Computed values

Formula; Space group; System; Functional; Result
monoclinic SnGe2SiO8; P2/m; -0.5% (001) biaxial strain; PBEsol; "lattice parameter a 4.401 angstrom; cell parameter along the b axis 2.909 angstrom; c 9.038 angstrom; density ρ 6.027 g cm⁻³; average distance from each atom to its closest neighbor 1.865 angstrom; min. Si–1NN distance 1.785 angstrom"
rhombohedral NiPtTe2; R3m; -; PBEsol; "lattice parameter a 3.868 angstrom; c 19.18 angstrom; density ρ 10.20 g cm⁻³; average distance from each atom to its closest neighbor 2.529 angstrom; min. Pt–1NN distance 2.576 angstrom; distance from platinum to the furthest atom in its first coordination sphere 2.601 angstrom"